DFT results

Crystal; Space group; Theory; Net moment [μB per atom]
CaMg₄O₅; C2/m; r²SCAN; 0.00